formula, space group, case, method, remark, surface energy γ [J m-2], experiment
cadmium oxide (CdO), Fm3̄m, "(0 0 1) surface, 7.1 Å slab", SevenNet-0 (machine-learned potential), -, 0.53, "CdO (Fm-3m): mean surface energy = 0.5 J/m² (rough surface enthalpy from heat of dissolution of powder, heat of solution calorimetry)"
monoclinic ZrO₂ (0 1 0) surface, -, 10.5 Å slab, rigid-ion Morse (force field), -, 3.88, "ZrO2 (monoclinic, P21/c): mean surface energy = 3.4 J/m² (surface enthalpy, anhydrous surface, averaged over facets, calorimetry on nanoparticles)"
NbTa₂CN₂ (0 1 0) surface, Amm2, 9.2 Å slab, PET-MAD-S 1.6 (machine-learned potential), -, 3.17, -
FeB-type HfSi (1 0 0) surface, -, 6.8 Å slab, GGA-PBE, doubtful: it includes the strain energy of another functional's geometry, 2.49, -
corundum-type In2O3, R-3c, "(0001) surface, 9.7 Å film", PBEsol+D3(BJ), doubtful: it includes the strain energy of another functional's geometry, 1.51, -
B33 ZrNi, Cmcm, "(001) surface, 10.1 Å film", GGA-PBE, doubtful: it includes the strain energy of another functional's geometry, 1.85, -
AgO₄I (1 1 0) surface, I4̄2m, 14.7 Å slab, GGA-PBE, -, 0.06, -
Th₂Cu intermetallic, I4/mcm, "(1 0 1) surface, 11.1 Å slab", r²SCAN+D3(BJ), doubtful: it includes the strain energy of another functional's geometry, 1.54, -